When the (010) surface of InAl5 [C2/m] (9.1 Å film) is calculated with LDA (remark: doubtful: it includes the strain energy of another functional's geometry), the E$_{surf}$ is 1.0 J/m².